## BaFe2O4 in Cmc21, transition: Néel
r²SCAN+U fit to orders, Monte Carlo results
Néel point from a spin-model fit to magnetic orders: 724 K
experimental value: Néel temperature = 900 K